amorphous ternary oxide containing indium and gallium in a mole ratio of 1 to 2, O atom (bonded to 1 In and 2 Ga at 1.87 to 2.19 Å), defect-free, quenched sample 6 / HSE06 on r²SCAN geometries (remark: such values missed their lab check; a learned potential made the glass) / quadrupole coupling C_Q of ¹⁷O 5.20 MHz